Calculated properties

[r²SCAN] amorphous In-Ga-Zn oxide (In:Ga:Zn = 1:3:2), In atom (bonded to 5 O; 3.78 Å from the defect) at an O vacancy holding one H (charge -1; as H on metal; the missing O was bonded to 2 In and 1 Ga; nearest metals In at 1.4 Å, In at 1.8 Å, Ga at 2.3 Å, Zn at 3.4 Å and Zn at 3.4 Å) (remark: not checked against measurements; a learned potential made the glass; metals trap two of the electrons, and in HSE06 such forms are almost never as stable as charge +1; without the cell's charged background, about 0.2 eV higher per unit of positive charge; with the core hole its sign may differ): In 1s binding energy shift without final-state effects, relative to the In average in the defect-free film = -0.32 eV, initial-state indium 1s core-electron binding energy minus that of the same atom without the defect = 0.13 eV
[HSE06] 4H-SiC, pair made of an interstitial nitrogen atom and an interstitial nitrogen atom, 4H polytype, charge -1, spin 1/2, about C1 symmetry, nucleus: N with 1 C at 1.38 Å and 3 Si at 1.80 to 2.01 Å, part of the defect and with the most spin (remark: this charge is never the stable one): ¹⁴N isotropic hyperfine coupling constant = 13.9 MHz, nitrogen-14 anisotropic hyperfine parameter (A∥ − a)/2 = 22.3 MHz, ¹⁴N nuclear quadrupole coupling constant = -3.80 MHz, asymmetry of the EFG tensor = 0.27, net spin within the atom's Voronoi cell = 0.380 electrons, s-projected spin magnetization within the atom's PAW sphere = 0.010 electrons
[LAK on r2SCAN geometries] InGaZnO₄ (amorphous, low density, 5.53 g/cm³), Zn atom (bonded to 4 O; 3.09 Å from the defect) at an O vacancy holding one H (charge +1; as H on metal; the missing O was bonded to 1 In and 2 Zn; nearest metals Zn at 1.5 Å, Zn at 1.6 Å, In at 2.5 Å, Ga at 2.9 Å and Zn at 3.4 Å) (remark: such values missed their lab check; a learned potential made the glass; the sign means little, as η is near 1): QCC C_Q for Zn-67 = -12.4 MHz
[ωB97X-D3(BJ)] gaseous SeO⁺, doublet, cation of: selenium monoxide: interatomic distance d(Se-O) = 1.565 angstrom
[r2SCAN+rVV10] fully CH₃-capped Si(111) (1:1 ratio of CH₃ to top-layer Si), etch step (*Si)3Si(CH3) + HF(g) + H2O(g) → (*Si)2SiF(CH3) + *SiH + H2O(g) (HF breaking the Si-Si back bond, with H2O as the proton's relay), 1.15 nm² cell (remark: not checked against measurements): E_coads (both molecules before reaction, negative when bound) = -0.70 eV, reaction energy from separated reactants to separated products = 0.08 eV, final-state energy relative to the separated reactants (products still adsorbed) = -0.18 eV, energy required to desorb the volatile reaction product = 0.26 eV
[r2SCAN-D4//PBE0-D3(BJ)] gas-phase reaction Hf(MeCp)2Me(OMe) + H2O → Hf(MeCp)Me(OH)(OMe) + MeCpH (remark: not checked against measurements): ΔrH(298 K) = 0.9 kJ/mol
[ωB97M-V/C-PCM//B3LYP-D4] Si–C bond-breaking reaction of Si(OH)₃-C(SiH₃)₃ (a cluster modeling SiC or SiCO) with HF₂⁻ in water, 3 further explicit waters, etchant at 1 mol/L, an alternative to the lowest path found, associative path (remark: this method missed its lab check): overall free-energy barrier ΔG‡ (25 °C, largest climb from the reactants or any earlier minimum) = 84.3 kJ/mol
[PBEsol + non-self-consistent spin-orbit coupling on rescaled r2SCAN geometries] NbAs in I4₁md, freestanding (001) thin film (t = 0.59 nm), 4 atomic layers, unlike faces with the top one Nb-terminated, with 8.3 H atoms/nm² adsorbed in an ordered layer on the top face, 300 K, current along the less conductive in-plane <100> axis (remark: not checked against measurements; functionals differ widely on its moments): ballistic Landauer conductance per unit width at μ − EF = -0.2 eV = 3.29 G₀/nm, ballistic Landauer conductance per unit width at μ − EF = -0.1 eV = 2.97 G₀/nm, ballistic Landauer conductance per unit width at μ − EF = +0.1 eV = 3.29 G₀/nm, ballistic Landauer conductance per unit width at μ − EF = +0.2 eV = 2.03 G₀/nm
[LAK + Boltzmann transport with a constant mean free path] Pd₂YSi₂ in I4/mmm, r2SCAN structure (remark: the same calculation in r2SCAN missed its lab check): weak-field ordinary Hall coefficient at 295 K with the magnetic field along the a axis = 1.27 ×10⁻¹⁰ m³/C, low-field ordinary RH (295 K, H ∥ c) = -1.02 ×10⁻¹⁰ m³/C, ordinary Hall effect (OHE) coefficient averaged over orientations at 295 K (weak field, negative for electrons) = 0.510 ×10⁻¹⁰ m³/C
[HSE06 on r2SCAN geometries] amorphous In-Ga-Zn oxide (In:Ga:Zn = 5:1:6), Zn atom (bonded to 4 O; 2.85 Å from the defect) at an O vacancy holding one H (charge +1; as H on metal; the missing O was bonded to 1 In, 1 Ga and 1 Zn; nearest metals Ga at 1.8 Å, In at 2.0 Å, Zn at 2.8 Å, In at 3.4 Å and Zn at 3.7 Å) (remark: such values missed their lab check; a learned potential made the glass): QCC C_Q for Zn-67 = 26.1 MHz
[DD-r2SCAN] alpha-Al₂O₃, pair made of an interstitial hydrogen atom and an aluminum vacancy defect, in its lowest form at each charge (remark: the spin is unsure; the supercell may bias an open shell's anisotropy; not checked against measurements): algebraically smallest eigenvalue of Pij, the elastic dipole tensor, in the 0 charge state (positive if the crystal expands) = 1.4 eV, middle principal value of the elastic dipole tensor Pij at q = 0 (positive = expands the crystal) = 6.1 eV, elastic dipole tensor, max. principal value (q = 0, > 0 for expansion) = 10.3 eV
[rev-vdW-DF2] Li single atom on pristine 1H-phase NbS₂ monolayer, free-standing, at the transition state for passing through: magnitude of z relative to the sheet midplane = 0.00 angstrom, Bader charge of Li = 0.79 e, Hirshfeld atomic spin moment, Li = 0.00 μB, total spin moment M_tot = 0 μB, distance of closest approach between Li and Nb atoms = 2.24 angstrom, distance of closest approach between Li and S atoms = 2.42 angstrom
[ωB97M-V//ωB97X-D3(BJ)] the gas-phase ion-pair formation e⁻ + 2-C5F8 → CF3CCCF2CF2⁺ + F⁻ + e⁻, parent molecule: octafluoro-2-pentyne (remark: not checked against measurements): 0 K thermochemical threshold energy = 10.86 eV
[LAK on r2SCAN geometries] amorphous Ga2O3, Ga atom (bonded to 4 O; 3.47 Å from the defect) at interstitial H (charge +1; as a hydroxyl; nearest metals Ga at 2.3 Å, Ga at 2.6 Å, Ga at 2.7 Å, Ga at 2.8 Å and Ga at 2.9 Å) (remark: such values missed their lab check; a learned potential made the glass; includes a lasting rearrangement of the glass): C_Q(⁷¹Ga) = -17.4 MHz
[DD-PBE0] H_i in a-In-Ga-Zn-O (In:Ga:Zn = 1:1:4), mean over samples (remark: a learned potential made the glass; the activation energy is too high, to judge by measurements): migration energy for long-range transport measured from the global-minimum site, charge state +1 = 1.30 eV
[scalar-relativistic r2SCAN] an isolated pair of neutral C and F atoms, lowest electronic state found, relative to the separate atoms (remark: not checked against measurements): interaction potential at an internuclear distance of 0.6 Å = 73.19 eV, interaction potential at an internuclear distance of 0.7 Å = 33.94 eV, interaction potential at an internuclear distance of 0.8 Å = 13.51 eV, interaction potential at an internuclear distance of 0.9 Å = 2.961 eV, interaction potential at an internuclear distance of 1 Å = -2.314 eV, interaction potential at an internuclear distance of 1.1 Å = -4.753 eV
[r2SCAN on HSE06 geometries] ordered Hf₀.₅Zr₀.₅O₂ in Pc, pair made of an oxygen vacancy defect and a hafnium vacancy defect, polar orthorhombic phase, Hf and Zr in alternate (001) planes, charge -3, spin 1/2, on the O site with 2 Hf and 1 Zr at a mean 2.11 Å, about C1 symmetry: total spin population on the Hf atoms = 0.22 electrons, total spin population on the O atoms = 0.34 electrons, total spin population on the Zr atoms = 0.44 electrons
[harmonic transition-state theory on r2SCAN+rVV10//rev-vdW-DF2] surface reaction OH(ads) → H(ads) + O(ads) on N/Ti-terminated TiN(100) (remark: the same calculation in rev-vdW-DF2 missed its lab check on barriers): log10 k_fwd (s⁻¹) at 200 °C = 1.0, log10 k_fwd (s⁻¹) at 300 °C = 2.9, log10 k_fwd (s⁻¹) at 400 °C = 4.2, common logarithm of the rate constant of the back reaction in s⁻¹ per site, at 300 °C and unit coverages = 6.1
[HSE06] bixbyite Y₂O₃, copper atom occupying an yttrium lattice site, in its lowest form at each charge (remark: the supercell may bias an open shell's anisotropy; not checked against measurements): algebraically smallest eigenvalue of Pij, the elastic dipole tensor, in the 0 charge state (positive if the crystal expands) = -12.8 eV, middle principal value of the elastic dipole tensor Pij at q = 0 (positive = expands the crystal) = -12.8 eV, elastic dipole tensor, max. principal value (q = 0, > 0 for expansion) = -8.9 eV
[ωB97M-V//ωB97X-D3(BJ)] the gas-phase dissociative ionization e⁻ + AlCl3(NHMe2) → AlCl3⁺ + HNMe2 + 2 e⁻ (remark: not checked against measurements): 0 K thermochemical threshold energy = 13.24 eV
[PBE0-D3(BJ)//ωB97X-D3(BJ)] gas-phase electron-impact dissociative ionization e + NH₂Br → NH₂⁺ + Br + 2e (remark: not checked against measurements): 0 K thermochemical threshold energy = 13.23 eV
[CCSD(T)//ωB97X-D3(BJ)] gas-phase DEA reaction RuClBr₂ + e⁻ → RuBr₂⁻ + Cl (remark: not checked against measurements): 0 K thermochemical threshold energy = -0.33 eV
[rev-vdW-DF2 on r2SCAN+rVV10 geometries] single Mo atom on free-standing ML 1H-WS₂ with an in-plane S divacancy, both vacancies in the top face at adjacent sites (remark: not checked against measurements; assumes that the spin changes freely): through-layer migration barrier for an atom landing on the upper face, relative to its landing site = 4.00 eV, penetration barrier from below, relative to the landing site = 1.14 eV
[r²SCAN] a-InGaO (In:Ga = 3:1), O atom (bonded to 4 In; to 3 In without the defect; 3.26 Å from the defect) at an O vacancy holding one H (charge -1; as H on metal; the missing O was bonded to 3 In and 1 Ga; nearest metals Ga at 1.3 Å, In at 1.7 Å, In at 2.6 Å, In at 2.6 Å and In at 3.7 Å) (remark: not checked against measurements; a learned potential made the glass; metals trap two of the electrons, and in HSE06 such forms are almost never as stable as charge +1; without the cell's charged background, about 0.2 eV higher per unit of positive charge; with the core hole its sign may differ): O 1s binding energy shift without final-state effects, relative to the O average in the defect-free film = -0.15 eV, initial-state oxygen 1s core-electron binding energy minus that of the same atom without the defect = 0.10 eV
[LAK + defect scattering theory] YSi in Cmcm, silicon self-interstitial (remark: not checked against measurements): direction-averaged residual resistivity per atomic percent in the dilute limit = 51.7 μΩ cm per at.%
[RPBE on r2SCAN geometries] W in Im3̄m, Ir_W at the (112) CTB (remark: not checked against measurements): E_seg at the site nearest the fault plane, negative for binding = -0.625 eV, minimum segregation energy among sites near the fault, negative if attractive = -0.745 eV
[r2SCAN-D4//ωB97X-D3(BJ)] gas-phase dissociative ionization e⁻ + SnCl4(SMe2) → SnCl3(SMe2)⁺ + Cl + 2 e⁻ (remark: not checked against measurements): 0 K thermochemical threshold energy = 10.13 eV
[r²SCAN] a-InZnO (In:Zn = 1:2), O atom (bonded to 1 In and 3 Zn; to 2 In and 2 Zn without the defect; 3.37 Å from the defect) at an O vacancy holding one H (charge -1; as H on metal; the missing O was bonded to 1 In and 2 Zn; nearest metals Zn at 1.8 Å, Zn at 2.0 Å, In at 2.2 Å, In at 3.2 Å and Zn at 3.3 Å) (remark: not checked against measurements; a learned potential made the glass; it may ionize in a larger cell; metals trap two of the electrons, and in HSE06 such forms are almost never as stable as charge +1; without the cell's charged background, about 0.2 eV higher per unit of positive charge; with the core hole its sign may differ): O 1s binding energy shift without final-state effects, relative to the O average in the defect-free film = 0.11 eV, initial-state oxygen 1s core-electron binding energy minus that of the same atom without the defect = -0.04 eV
[r²SCAN] a Ga dangling bond (backed by three N) near the interface of Al2O3 on Al0.25Ga0.75N(0001), 0.9 Å into the Al0.25Ga0.75N from interface 1, the Ga face, (0001), of Al0.25Ga0.75N against Al2O3, total charge 0, reaction: Ga-H + HF → Ga-F + H2 (remark: one path at one site in one model; an end point may not be fully relaxed; the products have a lower arrangement; not checked against measurements): EFS relative to isolated neutral passivated site + HF(g) = -0.18 eV
[transition-state theory on RPBE//r2SCAN+rVV10] amorphous SiO2 with 4.1 OH per nm², etch step (*O)3SiF + CHF3(g) → (*O)2SiF2 + *OCHF2 (CHF3 breaking the Si-O back bond), at the Si that starts bonded to F at 1.58, O at 1.60, O at 1.61 and O at 1.63 Å, whose 1.63 Å bond breaks, 1.45 nm² cell (remark: r2SCAN+rVV10 missed its lab check on barriers; one patch of a glass that a learned potential made; one site of one small amorphous model; the reference surface relaxed to a lower form; the saddle may be that of another motion; the surface is metastable, as it has a lower form): common logarithm of the rate in s⁻¹ per empty site for crossing the barrier from the gas at 1 Torr and 25 °C = -42.8, common logarithm of the rate in s⁻¹ per empty site for crossing the barrier from the gas at 1 Torr and 250 °C = -23.8, common logarithm of the rate in s⁻¹ per empty site for crossing the barrier from the gas at 1 Torr and 600 °C = -13.4
[r2SCAN-D4//rev-vdW-DF2] sublimation 1/2 Al2(tBu)2(NEtMe)2Cl2(s) → AlC7ClH17N(g), molecular crystal, space group P-421c, 4 formula units per primitive cell (remark: the same calculation in rev-vdW-DF2 missed its lab check on differences between like compounds): sublimation energy excluding zero-point and thermal contributions = 182.5 kJ/mol, molar enthalpy of sublimation at T = 298 K, taken as the electronic sublimation energy minus 2RT = 177.5 kJ/mol
[CCSD(T)//ωB97X-D3(BJ)] the gas-phase dissociative electron attachment e⁻ + SiH3(NHMe) → SiH3 + NHMe⁻ (remark: not checked against measurements): 0 K thermochemical threshold energy = 3.64 eV